{"formula": "clean (0001) surface of ruthenium", "case": "surface Ru atom (bonded to 9 Ru, and to Mg of the adsorbate; 0.1 Å below the adsorbate-free surface's top heavy atom; one of 2 alike) beside intact adsorbed MgCp2, surface coverage 0.99 nm⁻²", "xc": "RPBE ΔSCF on r2SCAN+rVV10 geometries", "remark": "its lab check passed, but had no case like this; partly dissociated, with a bond stretched by over 18%", "BE(Ru 3d5/2) relative to the Fermi edge with single-line experimental calibration [eV]": 279.50, "Ru 3d5/2 CLS relative to the substrate component [eV]": -0.49}
{"formula": "bare, unpassivated (110) RuAl", "case": "Ru atom (in C14H17Ru; bonded to 8 C, and to 2 Al and Ru of the surface) of reacted Ru(EtCp)2 (split into C14H17Ru (on Al and Ru) and H (on Ru)), surface coverage 1.00 nm⁻²", "xc": "RPBE ΔSCF on r2SCAN+rVV10 geometries", "remark": "its lab check passed, but had no case like this; its calibration, in a metal, may not carry over; other products may be lower; less sure for a transition metal in a compound", "BE(Ru 3d5/2) relative to the Fermi edge with single-line experimental calibration [eV]": 280.00}